r2SCAN-D4/SMD//B3LYP-D4 run on aqueous-phase reaction of SiH3-OH with water that breaks the Si–O bond, 3 further explicit waters, in pure water, associative path (remark: this method missed its lab check; the change with temperature is unreliable) finished: log10 of the pseudo-first-order Eyring rate constant per bond in s⁻¹ at 80 °C in pure water = -0.1, log10 of the pseudo-first-order Eyring rate constant per bond in s⁻¹ at 160 °C in pure water = 0.9
optB88-vdW//rev-vdW-DF2 run on reaction Ru(C6H6)(tmm)* → Ru(C6H6)* + tmm* on Ru(0001) precovered with 7.5 NH per nm², 1.59 nm² cell, tmm: trimethylenemethane (remark: the same calculation in rev-vdW-DF2 missed its lab check on clean surfaces' barriers; the layer has a lower arrangement that the search missed; the barrier may be too high, as the path starts above the reactants' lowest state) finished: activation energy from the adsorbed reactant = 2.14 eV, transition-state energy referenced to the vapour-phase reactant = 1.35 eV
G0W0@r2SCAN + r2SCAN relaxation energies run on cubic La2O3 (Ia-3), point defect N_O (remark: r2SCAN misplaces the host's 4f levels; the host's gap may be too narrow; not converged with the cell's size; not checked against measurements) finished: (−1/0) acceptor level above the valence band = 2.43 eV
rev-vdW-DF2 run on Al(CH3) adsorbed on Al-terminated Al3Ti(110) precovered with 5.7 Al(CH3) per nm², 1.4 nm² cell (remark: this method missed its lab check on clean surfaces; the layer has a lower arrangement that the search missed; the search may have missed a lower arrangement of the layer) finished: ΔEf (vs. Al(s), CH4(g), H2(g)) = 0.24 eV, coverage-induced change in adsorption energy from the clean surface (positive if weaker) = 0.23 eV
HSE06 on r2SCAN geometries run on a-InGaO (In:Ga = 1:5), Ga atom (bonded to 4 O; 2.38 Å from the defect) at an O vacancy (charge +2; the missing O was bonded to 3 Ga; nearest metals Ga at 1.4 Å, Ga at 2.2 Å, Ga at 2.4 Å, Ga at 3.4 Å and Ga at 3.5 Å) (remark: such values missed their lab check; a learned potential made the glass; the structure isn't a minimum in HSE06; includes a lasting rearrangement of the glass) finished: ⁷¹Ga quadrupole coupling C_Q (eQV_zz/h) = 36.5 MHz
r2SCAN molecular dynamics run on H-covered Si(111) (one H on each first-layer Si) after incorporating 2.6 HF units per nm² of surface, recoil ejection of Si2HF3 from the surface, kick along the outward normal to the group Si2HF3 as a whole, which has 2 Si-Si bonds to the surface and whose Si lies 2.96 Å below the highest atom, 1.15 nm² cell at 0 K, one trajectory after a recoil of 15.97 eV finished: normal translational energy of Si2HF3 at t = 80.8 fs = 7.69 eV
RPBE ΔSCF on r2SCAN+rVV10 geometries run on adsorbate-free Ir(111), Hf atom (bonded to 3 N and C, and to 2 Ir of the surface) of intact adsorbed HfCp(NMe2)3, coverage 0.98 per nm² (remark: its lab check passed, but had no case like this; partly dissociated, with a bond stretched by over 18%; its calibration, in a metal, may not carry over; less sure for a transition metal in a compound) finished: Hf 4f7/2 core-level binding energy (CLBE, Fermi-level reference, aligned to one measured peak) = 15.09 eV
LC-ωPBE-D3(BJ)/SMD//B3LYP-D4 run on the aqueous cleavage of the Si-O bond of Si(C(CH3)3)(OH)2-OSiH3 (a cluster model of a low-k film or a silane's monolayer) by HF2⁻, 3 further explicit waters, etchant at 1 mol/L, associative path (remark: this method missed its lab check; the change with temperature is unreliable) finished: log10 of the reaction rate per bond in 1/s from the Eyring equation at 80 °C with 1 M etchant = -0.7